Calculated properties

Within r²SCAN, Pt3SnTe8 (No. 10) (remark: doubtful: it includes the strain energy of another functional's geometry) is found to have an energy relative to the P-3m1 ordering of 3.846 meV per atom.

AuCuNi2Sn4 (No. 149) was studied in HSE12s (remark: doubtful: it includes the strain energy of another functional's geometry), where its energy relative to the P-3m1 ordering equals 7.957 meV per atom.

ordered Al0.5Ga0.5N (No. 156) was studied in DFT-LDA (remark: doubtful: it includes the strain energy of another functional's geometry), where its energy relative to the P-3m1 ordering equals 3.208 meV per atom.

ordered RuSi0.5Ge0.5 (No. 225) was studied in WC (remark: doubtful: it includes the strain energy of another functional's geometry), where its energy relative to the P-3m1 ordering equals 12.69 meV per atom.

Within HSE, LiScTe2 (Pnnm) (remark: doubtful: it includes the strain energy of another functional's geometry) is found to have an energy relative to the P-3m1 ordering of 41.63 meV per atom.

Within GGA-PBEsol, CSnTaZr (No. 156) (ordered, space group P3m1, 17% unlike pairs) (remark: doubtful) is found to have an energy relative to the P-3m1 ordering of 4.379 meV per atom.

FeMn (No. 187) (ordered, space group P-6m2, 56% unlike pairs) was studied in RPA@PBEsol (remark: doubtful: it includes the strain energy of another functional's geometry), where its energy relative to the P-3m1 ordering equals 6.838 meV per atom.

Within BEEF-vdW, As2CaCePd2 (No. 51) (remark: doubtful: it includes the strain energy of another functional's geometry) is found to have an energy relative to the P-3m1 ordering of 14.03 meV per atom.